First-principles data

Q: What does DFT-r2SCAN give for Sc2S3 (Fddd)?
A: The shear modulus is 42 GPa and the Young's modulus is 102 GPa.

Q: What does DFT-r2SCAN give for Cu9La3Ni2 (No. 71)?
A: The shear modulus is 32 GPa and the Young's modulus is 85 GPa.

Task: estimate the DFT-PBEsol result for Ga5GeRu2 (No. 58).
Answer: shear modulus 50 GPa and Young's modulus 133 GPa

Task: estimate the DFT-r2SCAN result for HgIn2S4 (Fd-3m).
Answer: shear modulus 23 GPa and Young's modulus 62 GPa